BLYP gives a La dopant on a Ba site in Ag6 Ba1 P2 (space group #123) (1 in 4) an average DOS within approximately ±0.4 eV of the Fermi level of 0.318 states/eV per atom. DFT (PBEsol) gives a neutral Hf vacancy in HfGe (space group Fm-3m) (32-atom cell) an average DOS within approximately ±0.4 eV of the Fermi level of 0.324 states/eV per atom. HISS predicts that a neutral Ni vacancy (next to 8 Ni and 2 P) in HfNi11P (space group C2/m) (26-atom cell) has an average DOS within approximately ±0.4 eV of the Fermi level of 0.504 states/eV per atom. HSE06 hybrid DFT gives a Ni dopant on a Co site (6-fold site) in Co7 Ge6 Hf4 (space group #229) (1 in 14) an average DOS within approximately ±0.4 eV of the Fermi level of 0.364 states/eV per atom. MS1 predicts that a Bi dopant on an Y site (next to 6 Se) in S1 Se3 Y4 (space group #221) (1 in 16) (remark: doubtful: the average over energy may be far from the value at the Fermi level itself, and can even change the other way) has an average DOS within approximately ±0.4 eV of the Fermi level of 0.463 states/eV per atom. OFR2 predicts that Pb substituting for W in WGe2 (space group I4/mmm) (20% Pb) has an average DOS within approximately ±0.4 eV of the Fermi level of 0.377 states/eV per atom. r2SCAN meta-GGA predicts that B2 Cr1 Mg2 Rh5 (space group #127) (remark: not the ground state) has an average DOS within approximately ±0.4 eV of the Fermi level of 0.458 states/eV per atom, a spin polarization near EF of 38.24 % and a maximum local spin moment of 2.830 μB. r2SCAN+rVV10 predicts that the neutral Mo vacancy (next to 6 Nb and 2 Ta) in Mo4 Nb3 Ta1 (space group #47) (32-atom cell) has an average DOS within approximately ±0.4 eV of the Fermi level of 0.761 states/eV per atom.